With r2SCAN meta-GGA, we obtain for the (001) surface plane of RhTa (P4/nmm) (thickness t = 6.0 Å) (remark: doubtful) an electronic DOS in a window of about ±0.2 eV centered on the Fermi energy of 1.052 states/eV per atom.
Calculations on the (111) surface of Sc6In2N (Fm-3m) (5.1 Å film) with DFT-LDA yield an electronic DOS in a window of about ±0.2 eV centered on the Fermi energy of 1.484 states/eV per atom.
Calculations on RhTi2 (I4/mmm) with HSE06 hybrid DFT yield an electronic DOS in a window of about ±0.2 eV centered on the Fermi energy of 0.320 states/eV per atom and an average Fermi velocity of 5.456 10⁵ m/s.
With r2SCAN meta-GGA, we obtain for the (101) surface of W2Mo5 (I4/mmm) (9.3 Å film) (remark: doubtful) an electronic DOS in a window of about ±0.2 eV centered on the Fermi energy of 0.746 states/eV per atom.
With mBEEF, we obtain for the (110) surface plane of InFeHf2 (P4/mmm) (thickness t = 8.6 Å) an electronic DOS in a window of about ±0.2 eV centered on the Fermi energy of 0.839 states/eV per atom.
Calculations on the (001) surface of ZrRh8Sb2 (Immm) (6.1 Å film) with HSEsol yield an electronic DOS in a window of about ±0.2 eV centered on the Fermi energy of 0.765 states/eV per atom.
With SG4, we obtain for the (110) surface of PtHg (P4/mmm) (8.4 Å film) an electronic DOS in a window of about ±0.2 eV centered on the Fermi energy of 0.394 states/eV per atom.
Calculations on the (110) surface plane of ZnRhFeTa (F-43m) (thickness t = 4.2 Å) with r2SCAN meta-GGA yield an electronic DOS in a window of about ±0.2 eV centered on the Fermi energy of 0.701 states/eV per atom, a spin polarization ratio near the Fermi energy of -45.89 % and a largest on-site spin moment of 2.541 Bohr magnetons.
Calculations on the (11-20) surface plane of VTa2C2 (R-3m) (thickness t = 4.6 Å) with r2SCAN+SOC yield an electronic DOS in a window of about ±0.2 eV centered on the Fermi energy of 0.720 states/eV per atom.
With r2SCAN meta-GGA, we obtain for the (010) surface plane of Fe2CuS3 (Pnma) (thickness t = 14.4 Å) an electronic DOS in a window of about ±0.2 eV centered on the Fermi energy of 0.525 states/eV per atom.
With DFT (PBEsol), we obtain for the (110) surface of Sc3Te2Se2 (C2/m) (11.1 Å film) an electronic DOS in a window of about ±0.2 eV centered on the Fermi energy of 0.299 states/eV per atom.
Calculations on the (101) surface plane of Pd5Rh (P4/mmm) (thickness t = 5.3 Å) with r2SCAN+SOC yield an electronic DOS in a window of about ±0.2 eV centered on the Fermi energy of 1.922 states/eV per atom.
Calculations on ZnRh2Ca2 (C2/c) with HSE06 hybrid DFT yield an electronic DOS in a window of about ±0.2 eV centered on the Fermi energy of 0.364 states/eV per atom.
With r2SCAN meta-GGA, we obtain for Pd5Sn (C2/m) an electronic DOS in a window of about ±0.2 eV centered on the Fermi energy of 0.616 states/eV per atom.
Calculations on the (001) surface plane of rocksalt yttrium monoselenide (thickness t = 14.2 Å) with r2SCAN meta-GGA yield an electronic DOS in a window of about ±0.2 eV centered on the Fermi energy of 0.395 states/eV per atom.
With r2SCAN meta-GGA, we obtain for a (110)-oriented slab of AlZnIr2 (slab thickness of about 13 Å) (remark: doubtful) an electronic DOS in a window of about ±0.2 eV centered on the Fermi energy of 0.467 states/eV per atom.
With SOGGA, we obtain for the (100) surface plane of Pb2Pt (I4/mcm) (thickness t = 10.5 Å) an electronic DOS in a window of about ±0.2 eV centered on the Fermi energy of 0.642 states/eV per atom.
With r2SCAN meta-GGA, we obtain for Ir4CuAl5 (P4/mmm) an electronic DOS in a window of about ±0.2 eV centered on the Fermi energy of 0.183 states/eV per atom.
Calculations on the (110) surface plane of CoMoVTi (F-43m) (thickness t = 4.2 Å) with r2SCAN meta-GGA yield an electronic DOS in a window of about ±0.2 eV centered on the Fermi energy of 0.937 states/eV per atom.
Calculations on the (110) surface plane of Au2InSb (P4/mmm) (thickness t = 8.4 Å) with HISS (remark: doubtful) yield an electronic DOS in a window of about ±0.2 eV centered on the Fermi energy of 0.292 states/eV per atom.
With r2SCAN+SOC, we obtain for the (101) surface plane of AlPd2Pt (I4/mcm) (thickness t = 11.1 Å) an electronic DOS in a window of about ±0.2 eV centered on the Fermi energy of 0.557 states/eV per atom.
With HISS+SOC, we obtain for the (111) surface plane of Pb3Yb (Pm-3m) (thickness t = 8.3 Å) (remark: doubtful) an electronic DOS in a window of about ±0.2 eV centered on the Fermi energy of 0.508 states/eV per atom.
With DFT (PBEsol), we obtain for the (10-10) surface of CaSbF6 (R-3) (8.7 Å film) (remark: doubtful: the cells may differ in a second way, such as a distortion that only some of them made, so their differences needn't come from the stated change) an electronic DOS in a window of about ±0.2 eV centered on the Fermi energy of 0.138 states/eV per atom.
Calculations on SrPdAgSi2 (I-4m2) with DFT (PBEsol) yield an electronic DOS in a window of about ±0.2 eV centered on the Fermi energy of 0.434 states/eV per atom, a Hill shear modulus of 47.24 GPa, a Young's modulus (Voigt–Reuss–Hill average) of 122.1 GPa, a C11 of 159.6 GPa, a C12 of 47.62 GPa and a C13 of 77.78 GPa.